tetragonal CoAt2 [No. 122] by r2SCAN+rVV10 shifted to the HSE06 gap -> refractive index in the long-wavelength limit 2.29, ion-clamped dielectric constant 5.25, n at 589 nm 2.48, static electronic birefringence 0.020, Δn at 589 nm 0.041, Abbe number Vd 6.8
orthorhombic Dy3InS6 [No. 58] by r2SCAN shifted to the HSE06 gap -> refractive index in the long-wavelength limit 2.67, ion-clamped dielectric constant 7.12, n at 589 nm 2.89, static electronic birefringence 0.082, Δn at 589 nm 0.140, E_onset (direct absorption, α = 1/μm) 2.42 eV